Relaxed structures from a DFT study of a Si vacancy near the interface of ZrO2/SiO2 on Si(001)

They can include metastable forms and reference structures, such as a clean host or a free molecule. Learned potentials proposed many of the starting structures, and made any amorphous part.

A periodic cell (H4O130Si121Zr33, charge -4), relaxed in r2SCAN:
288
Lattice="10.8885 0 0 0 10.8885 0 1.0815 -0.3679 38.1182" pbc="T T T"
O 3.083 8.21 -0.001
O 2.912 2.689 0.193
Si 4.087 3.82 0.335
O 8.374 8.07 0.257
Si 9.513 9.232 0.326
Si 2.054 7.008 0.416
Si 1.648 1.693 0.468
Si 4.16 9.344 0.495
Si 7.556 1.755 0.615
Si 7.252 6.932 0.558
Si 9.233 3.532 0.668
Si 0.298 8.105 1.6
Si 2.878 0.01 1.681
Si 5.726 2.741 1.71
Si 3.074 5.423 1.772
Si 5.688 8.149 1.82
Si 8.526 10.867 1.774
Si 0.155 2.716 1.915
Si 8.364 5.339 1.859
Si 4.328 1.335 3.047
Si 1.613 4.114 3.136
Si 9.846 6.748 3.066
Si 1.584 9.482 3.07
Si 7.089 9.528 3.124
Si 6.982 4.053 3.226
Si 4.39 6.753 3.198
Si 9.831 1.249 3.26
Si 2.984 2.698 4.447
Si 8.459 8.113 4.443
Si 5.683 -0.02 4.468
Si 8.396 2.652 4.524
Si 0.279 5.448 4.524
Si 2.966 8.139 4.469
Si 5.701 5.417 4.605
Si 0.3 10.785 4.562
Si 1.652 1.329 5.85
Si 9.771 4.059 5.849
Si 7.039 1.296 5.887
Si 4.316 4.029 5.882
Si 1.648 6.79 5.891
Si 7.106 6.789 5.889
Si 9.791 9.435 5.874
Si 4.343 9.487 5.855
Si 2.995 -0.026 7.229
Si 0.256 2.69 7.189
Si 5.696 2.686 7.234
Si 8.406 10.782 7.222
Si 3.024 5.429 7.255
Si 8.434 5.41 7.264
Si 0.251 8.096 7.255
Si 5.72 8.136 7.25
Si 9.755 1.313 8.522
Si 1.607 4.082 8.544
Si 4.36 1.323 8.603
Si 7.036 4.046 8.615
Si 1.624 9.476 8.573
Si 4.443 6.732 8.675
Si 9.775 6.776 8.654
Si 7.105 9.416 8.668
Si 11.091 -0.054 9.877
Si 5.742 -0.041 9.947
Si 2.974 2.743 9.89
Si 8.432 2.679 9.913
Si 3.007 8.123 9.935
Si 11.115 5.359 9.951
Si 5.867 5.431 10.145
Si 8.359 7.977 10.139
Si 1.583 1.342 11.136
Si 7.038 1.364 11.332
Si 4.312 4.093 11.304
Si 9.575 4.184 11.282
Si 1.568 6.805 11.267
Si 4.454 9.419 11.287
Si 9.702 9.534 11.291
Si 7.449 6.359 11.991
Si 3.009 0.028 12.443
Si 11.009 2.682 12.414
Si 11.065 8.176 12.618
Si 8.313 -0.041 12.745
Si 5.658 2.75 12.69
Si 2.96 5.52 12.651
Si 5.804 8.038 12.744
Si 9.342 6.886 13.618
Si 1.425 4.11 13.712
Si 6.951 4.425 13.731
Si 1.596 9.649 13.774
Si 4.22 1.369 13.96
Si 9.702 1.414 13.956
Si 4.2 6.961 14.127
Si 6.92 9.54 14.231
Si 10.651 5.33 14.798
Si 8.556 3.179 15.026
Si 2.535 2.594 15.072
Si 0.483 0.259 15.179
Si 3.205 8.825 15.245
Si 5.808 5.771 15.329
Si 5.005 10.471 15.293
Si 8.167 7.89 15.451
O 1.513 1.445 15.643
O 9.709 4.215 15.592
H 11.311 6.2 15.812
O 7.006 6.79 15.807
O 7.848 2.522 16.361
O 3.027 3.378 16.413
O 11.144 10.292 16.571
H 5.281 -0.01 16.703
O 2.42 8.658 16.711
O 5.173 5.31 16.762
O 8.885 8.12 16.931
Si 1.225 9.399 17.539
Si 2.528 3.441 17.948
Si 7.771 2.764 17.961
O 1.001 4.031 18.015
O 9.991 5.957 17.977
O 6.355 3.5 18.238
Si 5.248 4.678 18.228
Si 9.736 7.543 18.192
O 11.167 8.299 18.248
O 9.168 3.498 18.394
O 2.606 1.96 18.567
Si 10.433 4.522 18.593
O 3.723 4.291 18.668
O 1.931 10.31 18.67
O 7.592 1.393 18.782
O 5.834 5.681 19.361
Si 2.024 0.8 19.512
O 8.969 7.768 19.631
O 11.405 1.279 19.897
O 6.626 10.1 19.913
Si 7.528 0.548 20.16
O 10.645 4.719 20.176
O 9.1 0.222 20.471
O 2.912 0.61 20.837
Si 6.311 5.254 20.86
Si 10.356 1.02 21.077
O 7.772 4.602 21.059
Si 9.168 8.028 21.234
O 4.036 8.2 21.349
Zr 5.88 8.878 21.289
O 7.017 1.282 21.504
O 5.265 4.157 21.475
O 6.282 6.682 21.635
O 10.377 8.953 21.59
O 3.223 5.747 21.665
Zr 9.657 4.477 21.817
O 9.98 2.413 21.876
O 7.82 8.598 22.021
O 9.311 6.615 22.088
O 2.809 3.167 22.168
Si 3.86 4.377 22.218
O 1.574 7.692 22.198
Si 3.093 7.251 22.266
O 11.027 0.288 22.361
O 5.274 10.321 22.576
Zr 3.166 0.982 22.776
O 11.236 4.804 23.138
Zr 0.731 9.222 23.151
O 2.6 9.98 23.339
Zr 7.563 6.709 23.387
Zr 6.59 0.956 23.454
O 4.865 2.003 23.565
O 1.598 1.804 23.778
O 3.834 4.594 23.883
O 6.418 5.08 23.913
O 3.561 7.273 23.874
Zr 10.416 1.554 23.996
O 8.388 2.073 23.998
O 8.81 4.909 23.973
Zr 1.822 3.834 24.141
O 5.987 7.715 24.255
Zr 4.626 9.354 24.466
Zr 10.401 6.041 24.749
O 11.448 7.866 24.736
O 10.649 -0.236 24.829
O 8.76 7.488 24.843
O 6.543 10.261 24.768
Zr 4.974 6.009 25.037
O 3.754 0.386 25.148
Zr 7.465 3.669 25.113
O 10.964 3.096 25.29
O 1.373 5.489 25.44
O 6.526 1.774 25.537
Zr 4.482 2.276 25.731
O 2.66 3.106 25.943
O 3.492 8.671 26.035
O 5.552 4.088 26.064
Zr 2.003 7.3 26.181
O 6.711 6.306 26.431
O 3.697 6.067 26.621
O 8.606 9.776 26.628
O 9.853 6.04 26.673
Zr 6.627 -0.193 26.757
Zr 8.313 7.657 26.856
Zr 10.487 10.43 26.881
O 1.555 0.813 27.033
O 7.989 3.764 27.02
Zr 3.147 10.431 27.018
O 9.97 1.493 27.137
O 1.232 9.139 27.062
Zr 0.957 2.728 27.187
O 4.742 1.081 27.453
O 6.581 8.793 27.699
Zr 6.511 4.971 27.988
O 1.755 6.789 28.212
O 9.97 7.975 28.157
O 7.282 1.15 28.281
O 10.405 3.934 28.323
O 2.268 3.746 28.448
Zr 8.88 2.487 28.505
Zr 3.37 5.468 28.616
O 4.9 3.779 28.655
O 8.068 6.17 28.674
Zr 10.014 5.897 28.837
O 5.192 6.461 28.973
O 2.845 9.61 29.015
Zr 11.712 8.56 29.136
O 10.602 10.367 29.055
Zr 5.613 1.907 29.267
Zr 5.833 8.369 29.508
O 0.885 1.899 29.582
O 7.301 3.476 29.55
O 5.41 10.494 29.754
O 3.742 1.5 30.049
O 11.019 7.014 30.32
O 9.225 1.859 30.448
Zr 2.367 2.968 30.356
O 2.856 5.142 30.529
O 7.421 8.211 30.582
Zr 3.607 10.35 30.671
Zr 10.884 0.513 30.763
O 9.576 4.628 30.969
O 4.503 8.52 31.13
O 0.997 9.408 31.071
O 5.872 2.497 31.427
Zr 7.93 3.246 31.538
O 1.979 0.898 31.815
O 1.095 3.692 31.891
Si 7.725 8.44 32.144
O 3.565 3.418 32.242
Si 10.611 4.503 32.185
O 7.114 4.959 32.283
Zr 11.188 7.912 32.322
O 9.891 0.091 32.501
O 2.449 7.239 32.454
O 9.191 7.917 32.456
O 7.45 9.99 32.514
Zr 2.55 5.2 32.638
Si 4.874 2.615 32.7
O 11.252 5.843 32.817
O 7.843 1.744 32.862
O 3.224 9.864 32.928
O 6.553 7.612 33
Si 8.416 0.269 33.127
O 4.286 1.153 33.125
Si 2.776 0.507 33.187
O 4.78 5.957 33.185
Zr 4.115 7.992 33.161
O 9.841 3.602 33.334
Si 6.425 5.956 33.311
O 5.471 3.321 34.06
O 11.237 8.717 34.171
O 1.96 0.799 34.525
O 2.457 5.212 34.623
O 7.237 5.833 34.732
O 8.279 0.068 34.756
Si 10.038 3.441 34.971
O 3.446 7.624 35.046
O 11.558 2.886 35.345
O 8.849 2.499 35.506
O 9.296 7.458 35.487
O 3.528 2.544 35.571
Si 5.154 2.8 35.583
O 9.679 4.904 35.554
Si 10.795 8.128 35.593
O 6.244 1.577 35.743
Si 2.004 1.947 35.672
Si 8.523 6.051 35.709
Si 2.479 6.454 35.654
Si 7.855 1.241 35.779
O 11.86 6.972 35.976
O 5.481 3.788 36.849
O 10.842 9.203 36.848
O 1.925 1.231 37.131
O 2.916 5.869 37.116
O 7.892 5.984 37.209
O 8.193 0.756 37.278
H 5.897 9.55 37.406
H 10.804 3.59 37.461

A periodic cell (H4O130Si121Zr33, charge -4), relaxed in r2SCAN:
288
Lattice="10.8885 0 0 0 10.8885 0 1.0815 -0.3679 38.1182" pbc="T T T"
O 2.873 2.71 0.172
O 8.335 8.093 0.225
Si 4.049 3.839 0.322
Si 9.472 9.256 0.303
Si 2.015 7.034 0.411
Si 1.609 1.716 0.456
Si 7.208 6.961 0.536
Si 4.121 9.367 0.485
Si 7.518 1.778 0.608
Si 9.192 3.551 0.661
Si 0.254 8.13 1.583
Si 2.835 0.032 1.665
Si 5.685 2.76 1.695
Si 8.49 -0.002 1.758
Si 3.035 5.441 1.757
Si 8.312 5.365 1.835
Si 5.649 8.17 1.806
Si 0.117 2.734 1.902
Si 4.284 1.355 3.029
Si 9.796 6.771 3.042
Si 1.575 4.131 3.122
Si 1.541 9.505 3.053
Si 7.051 9.548 3.107
Si 9.793 1.266 3.246
Si 6.939 4.077 3.207
Si 4.351 6.771 3.183
Si 5.64 -0.001 4.442
Si 2.941 2.711 4.433
Si 8.419 8.135 4.426
Si 2.922 8.158 4.441
Si 8.357 2.676 4.494
Si 0.223 5.463 4.491
Si 0.264 10.806 4.548
Si 5.657 5.432 4.587
Si 1.617 1.34 5.848
Si 6.992 1.328 5.85
Si 9.742 4.063 5.833
Si 1.582 6.809 5.846
Si 4.298 9.506 5.826
Si 4.271 4.042 5.864
Si 7.072 6.799 5.864
Si 9.747 9.464 5.859
Si 2.963 -0.017 7.223
Si 8.366 -0.05 7.188
Si 0.226 2.701 7.193
Si 5.645 2.687 7.217
Si 2.93 5.43 7.199
Si 8.4 5.413 7.236
Si 0.216 8.121 7.229
Si 5.677 8.149 7.204
Si 9.716 1.338 8.536
Si 4.32 1.329 8.612
Si 7.005 4.043 8.583
Si 1.592 4.069 8.564
Si 4.321 6.757 8.569
Si 9.76 6.771 8.615
Si 1.583 9.492 8.568
Si 7.036 9.49 8.594
Si 11.06 -0.043 9.883
Si 2.975 2.745 9.944
Si 8.348 2.662 9.941
Si 11.127 5.399 9.948
Si 2.973 8.136 9.922
Si 5.712 -0.02 9.961
Si 5.648 5.384 9.973
Si 8.365 8.103 9.987
Si 1.555 1.335 11.169
Si 9.701 4.066 11.255
Si 1.623 6.775 11.292
Si 4.374 9.465 11.291
Si 9.703 9.534 11.323
Si 6.979 1.358 11.398
Si 4.381 3.994 11.424
Si 7.047 6.672 11.367
Si 2.978 0.04 12.485
Si 11.015 2.607 12.524
Si 11.132 8.177 12.594
Si 2.988 5.441 12.694
Si 5.712 8.074 12.715
Si 8.339 -0.021 12.772
Si 8.317 5.232 12.765
Si 5.874 2.816 12.909
Si 1.467 4.02 13.795
Si 9.71 6.834 13.846
Si 1.629 9.598 13.816
Si 4.313 1.322 13.938
Si 9.552 1.533 14.08
Si 4.412 6.699 14.159
Si 7.001 9.456 14.198
Si 8.107 3.635 15.039
Si 2.624 2.491 15.097
Si 10.814 5.228 15.07
Si 0.448 0.249 15.228
Si 3.298 8.678 15.258
Si 5.07 10.372 15.254
Si 6.24 5.395 15.423
Si 8.276 7.823 15.459
O 9.544 4.319 15.636
O 1.548 1.382 15.652
O 7.138 6.719 15.826
H 0.723 5.81 16.175
O 7.714 2.659 16.373
O 3.075 3.29 16.449
O 11.193 10.262 16.626
H 5.342 -0.121 16.669
O 2.495 8.64 16.732
O 5.351 5.177 16.803
O 8.972 8.109 16.939
Si 1.295 9.369 17.574
Si 7.762 2.732 17.981
Si 2.555 3.375 17.976
O 1.013 3.938 18.036
O 10.019 5.906 18.023
Si 9.804 7.501 18.198
Si 5.283 4.603 18.289
O 11.245 8.238 18.265
O 9.178 3.438 18.435
O 6.364 3.413 18.474
O 2.657 1.912 18.632
Si 10.451 4.454 18.618
O 7.632 1.296 18.713
O 3.729 4.277 18.678
O 1.991 10.261 18.732
O 5.841 5.655 19.402
Si 2.09 0.752 19.596
O 8.996 7.727 19.62
O 6.685 10.017 19.891
O 0.577 1.229 19.972
Si 7.575 0.488 20.114
O 10.702 4.667 20.197
O 9.149 0.173 20.415
O 2.951 0.581 20.933
Si 6.384 5.191 20.869
Si 10.36 0.979 21.095
O 7.847 4.572 21.112
Si 9.239 7.985 21.209
Zr 6.011 8.772 21.264
O 7.093 1.207 21.479
O 5.331 4.124 21.523
O 10.477 8.892 21.498
O 6.375 6.648 21.606
O 3.338 5.707 21.837
O 9.997 2.377 21.894
Zr 9.763 4.439 21.862
O 4.156 8.206 21.98
O 7.903 8.594 22.013
O 9.363 6.596 22.099
O 2.85 3.15 22.208
O 1.568 7.6 22.247
Si 3.957 4.296 22.326
O 10.9 0.208 22.42
Si 3.047 7.14 22.486
O 5.472 10.224 22.531
Zr 3.168 1.089 22.912
Zr 0.699 9.194 23.148
O 11.312 4.792 23.192
O 2.565 9.919 23.34
Zr 6.654 0.868 23.429
O 5.05 1.974 23.42
Zr 7.619 6.638 23.377
O 1.465 1.788 23.757
O 6.486 5.03 23.949
Zr 10.382 1.508 24.043
O 8.392 2.04 23.992
O 3.968 4.456 24.007
O 8.869 4.888 24.002
O 3.368 7.163 24.148
O 5.916 7.623 24.133
Zr 4.465 9.208 24.134
Zr 1.884 3.721 24.273
O 11.474 7.831 24.746
Zr 10.475 5.997 24.793
O 8.749 7.487 24.84
O 6.229 10.186 24.879
O 10.623 10.579 24.855
O 3.724 0.399 25.022
Zr 7.51 3.62 25.125
Zr 5.058 5.967 25.111
O 10.925 3.099 25.364
O 6.559 1.718 25.536
Zr 4.459 2.366 25.499
O 1.404 5.492 25.569
O 2.632 3.039 26.104
O 5.626 4.103 26.143
Zr 2.147 7.351 26.109
O 3.723 8.825 26.067
O 6.695 6.368 26.467
O 8.539 9.824 26.588
O 9.792 6.047 26.693
O 3.774 6.088 26.666
Zr 6.706 -0.124 26.753
Zr 8.292 7.668 26.83
Zr 10.479 10.388 26.898
Zr 3.066 10.58 26.914
O 1.425 0.803 26.994
O 8.005 3.789 27.038
O 1.3 9.159 26.979
O 9.885 1.456 27.156
Zr 0.902 2.759 27.247
O 4.726 0.914 27.408
O 6.43 8.925 27.67
Zr 6.488 4.959 28.011
O 9.999 8.073 28.052
O 1.844 6.885 28.184
O 7.241 1.171 28.286
O 10.357 3.963 28.349
Zr 8.86 2.508 28.512
O 2.175 3.856 28.496
Zr 3.364 5.515 28.641
O 4.852 3.778 28.671
O 8.05 6.241 28.671
Zr 9.978 5.936 28.81
O 2.84 9.704 28.944
O 5.211 6.472 29.005
O 10.624 10.382 29.05
Zr 0.879 8.581 29.09
Zr 5.544 1.896 29.262
O 0.863 1.928 29.544
O 7.268 3.495 29.544
Zr 5.763 8.419 29.501
O 5.376 10.568 29.852
O 3.666 1.541 30.003
O 11.008 7.06 30.258
O 9.211 1.88 30.449
Zr 2.329 3.027 30.355
O 7.38 8.296 30.531
O 2.86 5.196 30.559
Zr 10.874 0.539 30.748
Zr 3.533 10.391 30.652
O 9.529 4.662 30.962
O 1.046 9.429 31.036
O 4.412 8.532 31.085
O 5.831 2.507 31.412
Zr 7.893 3.266 31.533
O 1.942 0.933 31.809
O 1.051 3.729 31.879
Si 7.697 8.47 32.1
O 3.524 3.439 32.239
Si 10.566 4.542 32.175
O 7.063 4.969 32.265
Zr 11.167 7.954 32.288
O 9.165 7.935 32.383
O 9.868 0.086 32.471
O 2.404 7.269 32.46
O 7.425 10.007 32.518
Zr 2.514 5.23 32.642
Si 4.837 2.637 32.689
O 7.828 1.758 32.844
O 11.213 5.886 32.79
O 6.521 7.63 32.937
O 3.184 9.892 32.923
Si 8.4 0.283 33.115
O 4.248 1.177 33.115
Zr 4.074 8.024 33.145
Si 2.739 0.534 33.182
O 4.741 5.989 33.176
O 9.803 3.641 33.327
Si 6.386 5.983 33.284
O 5.439 3.342 34.045
O 11.188 8.75 34.137
O 1.916 0.83 34.513
O 2.421 5.239 34.623
O 8.272 0.098 34.745
O 7.202 5.872 34.701
Si 10.002 3.476 34.966
O 3.415 7.653 35.031
O 11.524 2.921 35.332
O 8.812 2.533 35.493
O 9.64 4.94 35.544
O 9.255 7.492 35.455
O 3.495 2.565 35.554
Si 5.123 2.819 35.57
Si 2.443 6.489 35.645
Si 10.753 8.164 35.566
O 6.215 1.595 35.721
Si 1.967 1.977 35.663
Si 8.482 6.087 35.689
Si 7.828 1.266 35.768
O 11.823 7.012 35.944
O 5.449 3.805 36.834
O 10.8 9.233 36.824
O 1.886 1.258 37.117
O 2.868 5.902 37.108
O 7.841 6.024 37.183
O 8.161 0.782 37.266
H 5.859 9.572 37.396
H 10.762 3.606 37.452
O 4.128 7.863 38.105

A periodic cell (H4O130Si121Zr33, charge -4), relaxed in r2SCAN:
288
Lattice="10.8885 0 0 0 10.8885 0 1.0815 -0.3679 38.1182" pbc="T T T"
O 2.805 2.725 0.16
O 8.263 8.117 0.219
Si 3.98 3.854 0.314
Si 9.409 9.271 0.296
Si 1.542 1.732 0.445
Si 1.945 7.041 0.406
Si 7.143 6.978 0.526
Si 4.047 9.383 0.471
Si 7.449 1.793 0.601
Si 9.122 3.57 0.65
Si 0.183 8.139 1.579
Si 2.768 0.051 1.657
Si 5.612 2.778 1.686
Si 8.421 0.014 1.754
Si 8.242 5.383 1.829
Si 2.96 5.451 1.756
Si 5.577 8.189 1.792
Si 10.936 2.754 1.89
Si 4.21 1.38 3.024
Si 9.718 6.788 3.042
Si 1.472 9.521 3.038
Si 1.486 4.153 3.128
Si 6.973 9.569 3.103
Si 9.723 1.289 3.236
Si 6.862 4.098 3.196
Si 4.281 6.786 3.166
Si 5.564 0.025 4.443
Si 2.866 2.739 4.43
Si 2.852 8.169 4.425
Si 8.339 8.152 4.428
Si 8.281 2.699 4.486
Si 11.005 5.474 4.509
Si 0.197 10.826 4.534
Si 5.582 5.454 4.584
Si 1.539 1.366 5.834
Si 6.922 1.364 5.849
Si 1.504 6.825 5.825
Si 4.221 9.52 5.809
Si 9.678 9.488 5.845
Si 4.194 4.073 5.867
Si 9.614 4.08 5.866
Si 6.994 6.817 5.874
Si 2.896 0.008 7.196
Si 8.31 -0.013 7.174
Si 5.566 2.714 7.222
Si 11.033 2.728 7.18
Si 2.838 5.46 7.193
Si 11.028 8.135 7.21
Si 5.6 8.177 7.199
Si 8.239 5.407 7.305
Si 9.648 1.368 8.54
Si 1.55 4.036 8.547
Si 1.492 9.54 8.525
Si 4.215 1.376 8.584
Si 4.236 6.793 8.557
Si 9.686 6.769 8.589
Si 6.981 9.53 8.567
Si 6.76 4.092 8.725
Si 5.656 0.045 9.909
Si 11.03 -0.003 9.888
Si 8.263 2.712 9.927
Si 11.098 5.413 9.905
Si 8.303 8.117 9.936
Si 2.904 8.211 9.86
Si 3.095 2.93 9.951
Si 5.204 5.348 10.185
Si 1.643 1.415 11.018
Si 9.683 4.06 11.231
Si 1.687 6.734 11.215
Si 6.883 6.727 11.234
Si 4.346 9.519 11.229
Si 9.706 9.475 11.28
Si 6.951 1.384 11.381
Si 3.362 5.385 12.316
Si 2.986 0.096 12.426
Si 11.135 2.638 12.416
Si 8.309 5.419 12.595
Si 11.172 8.109 12.588
Si 8.336 -0.061 12.705
Si 5.574 2.789 12.728
Si 5.707 8.172 12.662
Si 1.772 4.021 13.537
Si 1.712 9.57 13.76
Si 9.84 1.284 13.894
Si 9.783 6.742 13.915
Si 4.364 1.241 13.988
Si 4.299 6.831 14.012
Si 7.054 4.039 14.088
Si 7.05 9.447 14.182
Si 2.686 2.475 15.038
Si 11.119 5.127 14.952
Si 0.597 0.156 15.17
Si 8.854 2.946 15.181
Si 3.313 8.687 15.227
Si 5.912 5.73 15.324
Si 5.126 10.297 15.293
Si 8.308 7.794 15.453
O 1.558 1.413 15.579
O 10.079 3.988 15.594
O 7.117 6.737 15.799
H 0.999 5.752 16.057
O 3.068 3.305 16.392
O 8.332 2.174 16.535
O 11.272 10.253 16.602
O 5.149 5.423 16.746
O 2.52 8.601 16.702
H 5.382 10.7 16.708
O 8.986 8.077 16.934
Si 1.344 9.345 17.566
O 6.571 3.569 17.829
O 10.122 5.889 17.939
Si 7.938 2.715 18.006
Si 2.642 3.325 17.951
O 1.136 3.955 18.109
Si 5.373 4.621 18.121
Si 9.846 7.472 18.179
O 11.27 8.235 18.249
O 9.29 3.474 18.528
O 2.701 1.842 18.559
O 3.902 4.129 18.624
Si 10.573 4.493 18.654
O 2.046 10.217 18.734
O 7.461 1.526 18.969
O 5.978 5.517 19.328
Si 2.16 0.718 19.588
O 9.031 7.659 19.596
O 6.697 10.049 19.92
O 0.657 1.206 19.985
Si 7.599 0.498 20.203
O 10.779 4.785 20.22
O 9.201 0.206 20.282
O 3.039 0.576 20.912
Si 6.418 5.161 20.851
Si 10.388 0.973 21.059
O 7.873 4.543 21.125
Si 9.264 7.956 21.186
Zr 6.017 8.789 21.292
O 10.497 8.875 21.446
O 5.346 4.117 21.502
O 6.385 6.639 21.54
O 7.233 1.108 21.639
O 10.022 2.378 21.843
O 3.353 5.705 21.807
Zr 9.804 4.436 21.859
O 4.155 8.202 21.948
O 7.926 8.574 21.984
O 9.383 6.585 22.098
O 2.879 3.138 22.184
O 1.571 7.587 22.229
Si 3.97 4.295 22.308
O 10.837 0.178 22.402
Si 3.052 7.133 22.464
O 5.467 10.221 22.575
Zr 3.209 1.096 22.921
Zr 0.699 9.181 23.125
O 11.329 4.777 23.192
O 2.557 9.912 23.323
O 5.097 1.962 23.441
Zr 7.625 6.625 23.352
Zr 6.676 0.821 23.541
O 1.455 1.77 23.696
O 6.494 5.028 23.934
Zr 10.386 1.496 24.024
O 8.408 2.046 24.025
O 3.975 4.465 23.985
O 8.88 4.875 23.987
O 3.368 7.163 24.13
O 5.913 7.614 24.083
Zr 4.441 9.195 24.143
Zr 1.909 3.679 24.271
O 11.473 7.821 24.727
Zr 10.481 5.983 24.783
O 8.736 7.473 24.824
O 6.204 10.141 24.941
O 10.623 10.575 24.85
O 3.718 0.378 25.019
Zr 7.516 3.619 25.119
Zr 5.058 5.963 25.091
O 10.94 3.073 25.355
Zr 4.455 2.354 25.501
O 6.577 1.692 25.579
O 1.402 5.48 25.571
O 2.633 3.027 26.113
O 5.628 4.098 26.122
Zr 2.137 7.336 26.106
O 3.712 8.807 26.073
O 6.682 6.368 26.452
O 8.534 9.815 26.592
O 9.786 6.041 26.682
O 3.773 6.076 26.654
Zr 6.696 -0.142 26.803
Zr 8.286 7.657 26.82
Zr 10.472 10.39 26.893
Zr 3.053 10.568 26.913
O 1.416 0.794 26.993
O 7.999 3.788 27.036
O 1.284 9.149 26.974
O 9.875 1.454 27.167
Zr 0.89 2.752 27.244
O 4.713 0.894 27.418
O 6.434 8.898 27.69
Zr 6.474 4.955 27.995
O 9.988 8.056 28.054
O 1.838 6.879 28.181
O 7.232 1.162 28.32
O 10.349 3.961 28.346
Zr 8.85 2.511 28.517
O 2.161 3.846 28.497
O 4.839 3.767 28.647
Zr 3.35 5.503 28.631
O 8.035 6.236 28.656
Zr 9.963 5.933 28.807
O 2.819 9.699 28.943
O 5.196 6.456 29.004
O 10.605 10.373 29.046
Zr 0.862 8.574 29.087
Zr 5.525 1.901 29.264
O 0.842 1.919 29.539
O 7.248 3.498 29.541
Zr 5.744 8.398 29.511
O 5.357 10.553 29.851
O 3.651 1.539 30.007
O 10.994 7.053 30.258
Zr 2.303 3.019 30.356
O 9.198 1.889 30.454
O 7.36 8.274 30.539
O 2.847 5.188 30.554
Zr 3.519 10.386 30.649
Zr 10.851 0.533 30.745
O 9.5 4.672 30.948
O 1.019 9.427 31.035
O 4.385 8.522 31.087
O 5.801 2.518 31.408
Zr 7.868 3.27 31.53
O 1.917 0.933 31.802
O 1.017 3.732 31.868
Si 7.67 8.462 32.107
O 3.486 3.433 32.242
Si 10.534 4.548 32.163
O 7.033 4.973 32.258
Zr 11.14 7.954 32.287
O 9.137 7.928 32.392
O 9.837 0.084 32.467
O 2.372 7.27 32.458
O 7.396 10.001 32.513
Zr 2.482 5.231 32.635
Si 4.805 2.639 32.686
O 7.792 1.755 32.833
O 11.183 5.887 32.788
O 6.489 7.629 32.943
O 3.158 9.892 32.921
Si 8.368 0.282 33.108
O 4.223 1.176 33.113
Zr 4.042 8.023 33.146
Si 2.712 0.535 33.176
O 4.706 5.987 33.169
O 9.76 3.647 33.31
Si 6.35 5.981 33.279
O 5.402 3.35 34.041
O 11.154 8.756 34.134
O 1.88 0.83 34.502
O 2.383 5.241 34.617
O 8.231 0.102 34.739
O 7.162 5.867 34.697
Si 9.958 3.481 34.95
O 3.379 7.652 35.029
O 11.478 2.924 35.314
O 9.214 7.496 35.448
O 8.766 2.541 35.478
O 3.449 2.569 35.542
O 9.6 4.945 35.532
Si 1.921 1.982 35.648
Si 5.076 2.827 35.563
Si 2.401 6.49 35.639
Si 10.712 8.169 35.559
O 6.169 1.604 35.714
Si 8.442 6.09 35.681
Si 7.782 1.274 35.755
O 11.782 7.017 35.939
O 5.393 3.815 36.827
O 10.751 9.239 36.818
O 1.826 1.268 37.104
O 2.817 5.902 37.104
O 7.796 6.029 37.172
O 8.112 0.795 37.255
H 10.688 3.616 37.437
H 5.778 9.583 37.375
O 4.048 7.881 38.103
